Computed values

1. SnHgS2 (R-3m), at 1.5 GPa: r²SCAN+rVV10 DOS near E_F (about ±0.2 eV) 0.335 states/eV per atom, ⟨v_F⟩ 5.594 10⁵ m/s
2. TaTiVMo₅ intermetallic (I4mm): LDA DOS near E_F (about ±0.2 eV) 0.674 states/eV per atom
3. MnAgGa₂Te₄ (manganese silver gallium telluride) (I-42m): LDA DOS near E_F (about ±0.2 eV) 0.365 states/eV per atom, spin polarization near the Fermi level -76.60 %, maximum site-projected spin moment 3.704 μ_B
4. MgSn₂P₂ (magnesium tin phosphide) (R-3m): HSE06 DOS near E_F (about ±0.2 eV) 0.253 states/eV per atom
5. Pd₃TeSe₅ (R3): r²SCAN+D3(BJ) DOS near E_F (about ±0.2 eV) 0.401 states/eV per atom
6. ZrIr₆Al intermetallic (P4/mmm), uniaxially strained by +2% along [001], zero transverse strain: vdW-DF-cx DOS near E_F (about ±0.2 eV) 0.905 states/eV per atom
7. TiTaCu₅Pt intermetallic (Pmm2), -2.4% (001) biaxial strain: PBEsol DOS near E_F (about ±0.2 eV) 0.653 states/eV per atom, ΔE vs. the undeformed cell 12.68 meV atom⁻¹, ⟨σ_∥⟩ (tension positive) -6.588 GPa
8. FeSi-type chromium monogermanide, -1.5% uniaxial deformation along [111]: N12 DOS near E_F (about ±0.2 eV) 1.067 states/eV per atom, spin polarization near the Fermi level 24.31 %, maximum site-projected spin moment 0.682 μ_B
9. NaTiS2 (P-3m1), at 5 GPa: HSE06 DOS near E_F (about ±0.2 eV) 0.440 states/eV per atom, ⟨v_F⟩ 4.333 10⁵ m/s
10. Ag6Cu (R-3): vdW-DF3-opt1 DOS near E_F (about ±0.2 eV) 0.265 states/eV per atom
11. BaSrCdLaTe₄ (P2/m): MS0 DOS near E_F (about ±0.2 eV) 0.547 states/eV per atom
12. fluorite-type PtSn2 (Fm-3m), +1.5% biaxial strain in the (111) plane, other dimensions held: optB88-vdW DOS near E_F (about ±0.2 eV) 0.394 states/eV per atom, ⟨v_F⟩ 8.731 10⁵ m/s, ΔE vs. the undeformed cell 6.280 meV atom⁻¹, ⟨σ_∥⟩ (tension positive) 2.737 GPa
13. Ti₂V₃Mo intermetallic (R-3m): PBEsol DOS near E_F (about ±0.2 eV) 1.591 states/eV per atom, isotropic shear modulus μ (Hill approximation) 43.30 GPa, Hill-averaged Young's modulus 120.0 GPa, c11 225.1 GPa, c12 139.3 GPa, c13 143.7 GPa
14. Ta₂VWN₄ (tantalum vanadium tungsten nitride) (P3m1), -1.2% (0001) biaxial strain: WC DOS near E_F (about ±0.2 eV) 0.244 states/eV per atom
15. Co₃PtNi₂ intermetallic (P2/m), +2.25% uniaxial deformation along [010]: LDA DOS near E_F (about ±0.2 eV) 1.268 states/eV per atom, spin polarization near the Fermi level -70.78 %, maximum site-projected spin moment 1.674 μ_B
16. Ta₈Hg intermetallic (I4/mmm), +0.8% uniaxial deformation along [110]: PBEsol DOS near E_F (about ±0.2 eV) 0.830 states/eV per atom, ΔE vs. the undeformed cell 0.695 meV atom⁻¹, applied uniaxial stress (σ > 0 for tension) 1.617 GPa